{"compound": "zinc-blende CdTe", "system": "In dopant on a Cd site, charge +1, atom: Te with 1 In at 2.83 Å and 3 Cd at 2.89 Å, 2.8 Å from the defect", "method": "r2SCAN ΔSCF", "remark": "such values missed their lab check, which had only other elements", "core-level Te 3d binding-energy shift (relative to the perfect crystal) [eV]": 0.54, "initial-state part of the Te 3d shift (relative to the perfect crystal) [eV]": 0.58, "final-state (screening) part of the Te 3d shift (relative to the perfect crystal) [eV]": -0.04}